{"compound": "indium cluster containing 6 atoms, supported on tungsten(110)", "system": "no chemical reaction with the support", "method": "r2SCAN+rVV10", "remark": "this method missed its lab check; a larger cell may hold a lower, longer shape", "energy of the heaped or upright form less the flat-lying form [eV]": 1.21}
{"compound": "amorphous multicomponent oxide with In, Ga and Zn cations in a mole ratio of 1:1:4", "system": "Ga atom (bonded to 4 O; 3.26 Å from the defect) at interstitial H (charge -1; as a hydroxyl; nearest metals Zn at 2.4 Å, Zn at 2.5 Å, Ga at 2.5 Å, Ga at 2.8 Å and In at 3.2 Å)", "method": "r2SCAN", "remark": "not checked against measurements; a learned potential made the glass; it may ionize in a larger cell; metals trap two of the electrons, and in HSE06 such forms are almost never as stable as charge +1; includes a lasting rearrangement of the glass; without the cell's charged background, about 0.2 eV higher per unit of positive charge; with the core hole its sign may differ", "initial-state Ga 1s binding-energy shift (relative to its element's mean in the defect-free film) [eV]": -0.14, "initial-state Ga 1s binding-energy shift (relative to the same atom without the defect) [eV]": 0.03}
{"compound": "gas-phase bond cleavage in HfCl₂Br₂⁻ yielding HfClBr₂ + Cl⁻", "method": "ωB97M-V//ωB97X-D3(BJ)", "remark": "not checked against measurements", "dissociation energy at 0 K [eV]": 2.91}
{"compound": "Mo(110)-(2×1) with 0.5 ML of O in threefold hollow sites", "system": "surface Mo atom (bonded to O and 10 Mo, and to S of the adsorbate; 1.1 Å below the adsorbate-free surface's top heavy atom) beside reacted BuSH (split into C4H9S (on Mo) and H (on Mo)), adsorbed at a surface density of 0.89 × 10¹⁴ per cm²", "method": "r2SCAN on r2SCAN+rVV10 geometries", "remark": "other products may be lower", "Bader charge of Mo (ground state) [e]": 0.55, "Bader charge of Mo (with the core hole, counting its charge) [e]": 0.09}
{"compound": "amorphous InGaZnO4 of low density (4.75 g/cm³)", "system": "O atom (bonded to 1 Ga and 2 Zn at 1.77 to 1.90 Å), defect-free, quenched sample 3", "method": "LAK on r2SCAN geometries", "remark": "such values missed their lab check; a learned potential made the glass", "quadrupole coupling C_Q of ¹⁷O [MHz]": 4.33}
{"compound": "gaseous AsH2Cl⁺", "system": "doublet, cation of: chloroarsine", "method": "ωB97X-D3(BJ)", "harmonic wavenumber (mode 1 of 6 in ascending order) [cm-1]": 521, "harmonic wavenumber (mode 2 of 6 in ascending order) [cm-1]": 661, "harmonic wavenumber (mode 3 of 6 in ascending order) [cm-1]": 674, "harmonic wavenumber (mode 4 of 6 in ascending order) [cm-1]": 922, "harmonic wavenumber (mode 5 of 6 in ascending order) [cm-1]": 2291, "harmonic wavenumber (mode 6 of 6 in ascending order) [cm-1]": 2342}
{"compound": "O atom loss on electron ionization of gaseous CrO₂H₂ leaving a rearranged Cr(O)H₂⁺ cation and 2 free electrons", "method": "r2SCAN-D4//ωB97X-D3(BJ)", "remark": "not checked against measurements; the double hybrid and the other functionals disagree", "thermochemical threshold energy at 0 K [eV]": 13.79}
{"compound": "clean TiN(100) vs. a-SiO₂ with 4.1 OH/nm²", "system": "initial uptake of HfCl4 after the inhibitor 3-hexyne (100 Pa; a layer with a one-molecule gap in each cell wherever it stays), precursor partial pressure 10 Pa", "method": "transition-state theory on rev-vdW-DF2//r2SCAN+rVV10 (no better than guessing on published processes)", "remark": "this method missed its lab check on sticking probabilities; first steps on ideal surfaces, not a film's selectivity; one patch of a glass that a learned potential made; the limits are for a further step that takes 1 s or no time; the slab has a lower form; this approach missed its lab check on selectivity; uptake on TiN(100) may be too high", "lower limit of log10 of the uptake rate on TiN(100) over that on SiO2 (350 °C)": -10.3, "upper limit of log10 of the uptake rate on TiN(100) over that on SiO2 (350 °C)": 0.8}
{"compound": "H adatom on the Ru(101̄5) surface with an initial O areal density of 8.9 nm⁻²", "system": "1.35 nm² of surface per periodic cell", "method": "rev-vdW-DF2", "remark": "the search may have missed a lower arrangement of the layer", "net Bader charge on the adsorbate [e]": -0.17, "work function change on adsorption [eV]": 0.00, "highest harmonic wavenumber of the adsorbate [cm-1]": 1271}
{"compound": "unsupported 3-cation-layer (111) slab cleaved from ferroelectric o-Hf₀.₅Zr₀.₅O₂ (Pca21)", "system": "polar axis along c, alternating Hf and Zr planes, 4 H₂O adsorbed per 45 Å² surface cell on each side", "method": "r2SCAN+rVV10", "remark": "not checked against measurements", "energy of the crystal that it was cut from relative to the bulk monoclinic (P21/c) phase [meV per cation]": 38.7}
{"compound": "CH₃C(O)CH₂O adsorbate on Cu(111)", "method": "r2SCAN+rVV10//rev-vdW-DF2", "remark": "the same calculation in rev-vdW-DF2 missed its lab check", "formation energy (against CH4(g), H2O(g) and H2(g)) [eV]": 3.40}
{"compound": "gas-phase ion-pair formation e⁻ + AlMe(SMe) → Al(SMe)⁺ + CH3⁻ + e⁻", "method": "CCSD(T)//ωB97X-D3(BJ)", "remark": "not checked against measurements", "thermochemical threshold energy at 0 K [eV]": 9.93}